Crystal & Space group & System & Functional & Remark & Result \\
\hline
BaO$_{8}$Cl$_{2}$ & No. 70 & neutral native O interstitial, supercell size: 44 atoms & HSE06 & - & maximum host-atom displacement 0.891 angstrom \\
Cr$_{5}$MgS$_{8}$ & No. 119 & neutral native Mg interstitial, supercell size: 28 atoms, reference: pure elements & PBEsol & - & E$_{f}$ -0.88 eV \\
Al$_{2}$Pt$_{3}$La & No. 191 & neutral native Al interstitial, supercell size: 36 atoms & r2SCAN & - & maximum host-atom displacement 0.877 angstrom \\
YAuCuSi2 & - & (100) film, about 10 Å thick, with Pd for the outermost Au & r2SCAN & - & work function φ 4.28 eV \\
Ca4Mg3CoS8 & Fmm2 & - & PBEsol & doubtful & atomic volume 20.1 Å³/atom \\
La2RhZn3 & Pmm2 & Cu substituting for Rh, 1 in 4 & r²SCAN+rVV10 & - & electronic density of states near the Fermi level (within about 0.4 eV) 0.714 states/eV per atom \\
Ga7As5Sb2 & Imm2 & - & HSE06 & - & computed largest gap near E$_{F}$ 0.618 eV; computed energy of the lowest unoccupied state relative to the highest occupied state 0.618 eV \\
ScZr3Zn8 & P3m1 & neutral Zr vacancy (next to 1 Sc, 12 Zn and 3 Zr), 36-atom cell, from the pure elements & r2SCAN & - & E$_{f}$ 1.67 eV \\
Sc2InN3 & P2/m & Ga substituting for In, 1 in 4 & r2SCAN & - & substitution energy -0.30 eV \\
RuHf$_{2}$Ge$_{2}$ (100) & No. 127 & slab thickness = 12.8 Å & r2SCAN & - & average nearest-neighbour interatomic distance 2.596 angstrom; separation of the film's two opposite outermost atomic planes 12.07 angstrom; minimum atomic pair distance r$_{min}$ 2.479 angstrom \\
CdZrF6 & Fm-3m & (001) surface, 4.2 Å film & GW (G₀W₀@r²SCAN) & - & computed min. direct gap 9.507 eV \\
Hf2WIrO8 & Cmm2 & - & r²SCAN-L & - & electronic density of states near the Fermi level (within about 0.4 eV) 0.188 states/eV per atom \\
InCu$_{6}$Ag & No. 187 & neutral Cu monovacancy (site 2 of 2), supercell size: 24 atoms & PBEsol & - & electronic density of states near the Fermi level (within about 0.4 eV) 0.285 states/eV per atom \\
ordered Rb$_{0.2}$Na$_{0.8}$I (110) & No. 12 & slab thickness = 8.8 Å & r²SCAN+rVV10 & - & E$_{vac}$ − E$_{CBM}$ 2.06 eV \\
RbAu$_2$AsS$_4$ (001) & I222 & 8.6 Å thick & HSE06 & - & valence band maximum below the vacuum level 6.30 eV \\
ordered GaP$_{0.25}$As$_{0.25}$Sb$_{0.5}$ & No. 160 & neutral antisite As on the Ga sublattice (next to 3 P and 1 Sb), supercell size: 32 atoms & r2SCAN & - & electronic density of states near the Fermi level (within about 0.4 eV) 0.056 states/eV per atom \\